Calculated properties

non-crystalline In–Ga–Zn oxide with [In]:[Ga]:[Zn] = 2:3:1, O atom (bonded to 1 In and 2 Ga; 3.46 Å from the defect) at interstitial H (charge -1; as a hydroxyl; nearest metals Ga at 2.5 Å, In at 2.6 Å, In at 2.7 Å, In at 3.0 Å and In at 3.2 Å) by DFT (r2SCAN) (remark: not checked against measurements; a learned potential made the glass; it may ionize in a larger cell; metals trap two of the electrons, and in HSE06 such forms are almost never as stable as charge +1; without the cell's charged background, about 0.2 eV higher per unit of positive charge; with the core hole its sign may differ) => initial-state O 1s binding-energy shift (relative to its element's mean in the defect-free film) 0.01 eV, initial-state O 1s binding-energy shift (relative to the same atom without the defect) -0.06 eV
clean InN(0001) with a 2×2 In-adatom reconstruction, reaction N2H4(g) → N2H3* + H* (dissociative adsorption; N2H3 goes to the In rest atom and H to the In adatom) at an adatom and the nearest rest atom (bare In and bare In), 1.30 nm² cell by rev-vdW-DF2//r²SCAN+rVV10 (remark: r2SCAN+rVV10 missed its lab check on barriers; a structure isn't fully relaxed; its electronic state is in doubt; the surface has already gained unpaired spins) => activation barrier (from the adsorbed state) 1.35 eV
SiH3SiHSiH3 adsorbed on Ru/Si-terminated CsCl-type RuSi(110) precovered with 6.2 CO per nm², 0.97 nm² cell by RPBE//rev-vdW-DF2 (remark: the same calculation in rev-vdW-DF2 missed its lab check on clean surfaces; an adsorbed state may be short-lived; a bond is so stretched that an adsorbate may be little more than its pieces) => change in adsorption energy from the clean surface (positive if weaker) 2.35 eV
beta-carborundum, defect pair of a P-on-Si substitution and a vacant C site, 3C polytype, charge 0, spin 1/2, about Cs symmetry, nucleus: P with 3 C at 1.86 Å, part of the defect, 3.19 Å from the atom with the most spin by PBEsol on HSE06 geometries (remark: another electronic state than HSE06's; the isotropic part lacks core polarization; in a test radical the isotropic part was over 25% off the all-electron value) => isotropic ³¹P hyperfine coupling a 31.2 MHz, axial ³¹P hyperfine coupling b (A∥ = a + 2b) -1.83 MHz
Hf2Si2O5N2 in the amorphous state, reaction Hf-O + H2 → Hf-H + H-O of one molecule with one Hf-O bond, at one 2.21 Å bond picked for a low transition state, with the attacked Hf bonded to 6 O, and the leaving O to 3 Hf at angles of 99° and 137° to the bond by r²SCAN+rVV10 (remark: a learned potential made the glass; the attacked bond doesn't fully break) => calculated gap of the cell at Γ (in the product) 3.26 eV
gas-phase dissociative electron attachment e⁻ + SbCl2(OSiMe3) → SbCl2⁻ + OSiMe3 by PBE0-D3(BJ)//ωB97X-D3(BJ) (remark: not checked against measurements; a ground state's spin is unsure) => thermochemical threshold energy at 0 K 1.93 eV
bilayer van der Waals heterostructure of CdCl2 on SnSe2 with parallel AbC AbC stacking, sites lettered from the bottom, anions in capitals, strained to a common lattice by optB86b-vdW (remark: not checked against measurements) => electrostatic potential step (vacuum above minus below) 76.8 mV, interlayer shear mode of rigid layers 15.3 cm-1, interlayer breathing mode of rigid layers 28.6 cm-1
interstitial H in the HfO2/Ge(001) interface region, 0.2 Å into the amorphous HfO2 from interface 1, the upper (001) face of Ge against HfO2, bonded to 1 O at charge +1, bonded to 1 O at charge -1 by TASK (remark: one site in one model; includes a wider rearrangement of the stack; the H stays a proton, with its electrons on the stack's own atoms; not converged with the cell's size; the same calculation in HSE06 missed its lab check) => effective correlation energy U (charge 0) -0.70 eV
cubic BN (F-43m) with S at 1.56% of the N positions and a dopant density of 1.3 × 10²¹ /cm³, periodic array of neutral dopants, at the undoped r2SCAN lattice, site symmetry -43m by DFT (r2SCAN) (remark: not checked against measurements) => mean nearest-neighbor distance of S 1.779 Å, displacement of S from the lattice site 0.00 Å, mean nearest-neighbor distance of the replaced atom in the undoped host 1.563 Å
Si(CH3)(OH)2–OH + H3O⁺(aq) (Si–O acid hydrolysis, low-k OSG cluster model), 3 further explicit waters, etchant at 1 mol/L, associative path by PBE0-D3(BJ)/SMD//B3LYP-D4 (remark: this method missed its lab check; the change with temperature is unreliable; probably too high, as the hydronium must stay beside the bond) => log10 of the Eyring rate per bond in s⁻¹ (80 °C, 1 mol/L of etchant) -0.7, log10 of the Eyring rate per bond in s⁻¹ (160 °C, 1 mol/L of etchant) 0.0
Pb substituting for N in free-standing single-layer h-BN by r²SCAN+rVV10 + spin-orbit coupling (remark: such values missed their lab check) => transition level above valence band (+2/+1) -1.73 eV, transition level relative to the vacuum level (+2/+1) -7.77 eV, transition level above valence band (+1/0) 1.16 eV, transition level relative to the vacuum level (+1/0) -4.89 eV, transition level above valence band (0/-1) 3.54 eV, transition level relative to the vacuum level (0/-1) -2.50 eV
α-cristobalite SiO2(101) with 4.9 single silanols per nm², reaction O-WF5* + H2S → O-WF4(SH)* + HF (co-reactant's ligand exchange; following O-H* + WF6 → O-WF5* + HF; the grafted W is bonded to one O of the surface), 1.63 nm² cell by transition-state theory on HSE06-D3(BJ)//r²SCAN+rVV10 (remark: r2SCAN+rVV10 missed its lab check on barriers; a higher saddle may lie on the way) => log10 of the rate constant of crossing the barrier in s⁻¹ (from the adsorbed state, 300 °C) 0.1, log10 of the rate constant of crossing the barrier in s⁻¹ (from the adsorbed state, 400 °C) 1.4